Simulation summary

Bi8Te9 (space group R-3m); r2SCAN+rVV10; 6s-projected local density of states at the Fermi level per eV per bismuth atom: 0.001; 6p-projected local density of states at the Fermi level per eV per bismuth atom: 0.021; 5s-projected local density of states at the Fermi level per eV per tellurium atom: 0.002; 5p-projected local density of states at the Fermi level per eV per tellurium atom: 0.003
RhRu2 (space group No. 12); r2SCAN; 4d-projected local density of states at the Fermi level per eV per ruthenium atom: 0.87; 4d-projected local density of states at the Fermi level per eV per rhodium atom: 0.88
HfPd2Zn2 (space group No. 15); r2SCAN; 5d-projected local density of states at the Fermi level per eV per hafnium atom: 0.72; 4d-projected local density of states at the Fermi level per eV per palladium atom: 0.18; 3d-projected local density of states at the Fermi level per eV per zinc atom: 0.008
AgMg6Sn5 (space group No. 65); r2SCAN; 4d-projected local density of states at the Fermi level per eV per silver atom: 0.039; 5s-projected local density of states at the Fermi level per eV per tin atom: 0.051; 5p-projected local density of states at the Fermi level per eV per tin atom: 0.41
Ag2Al4Y3 (space group No. 12); r2SCAN; 4d-projected local density of states at the Fermi level per eV per yttrium atom: 0.90; 4d-projected local density of states at the Fermi level per eV per silver atom: 0.068; 3p-projected local density of states at the Fermi level per eV per aluminum atom: 0.26
ordered Ni3In0.5Al0.5 (space group No. 123); r2SCAN; 3d-projected local density of states at the Fermi level per eV per nickel atom: 0.60; 5s-projected local density of states at the Fermi level per eV per indium atom: 0.12; 5p-projected local density of states at the Fermi level per eV per indium atom: 0.14; 3p-projected local density of states at the Fermi level per eV per aluminum atom: 0.13
MnZnSn4 (space group I4/mcm); r2SCAN; 3d-projected local density of states at the Fermi level per eV per manganese atom: 0.79; 3d-projected local density of states at the Fermi level per eV per zinc atom: 0.014; 5s-projected local density of states at the Fermi level per eV per tin atom: 0.059; 5p-projected local density of states at the Fermi level per eV per tin atom: 0.40
AuFe13Pr6 (space group No. 140); r2SCAN; 5d-projected local density of states at the Fermi level per eV per praseodymium atom: 1.03; 3d-projected local density of states at the Fermi level per eV per iron atom: 0.55; 5d-projected local density of states at the Fermi level per eV per gold atom: 0.076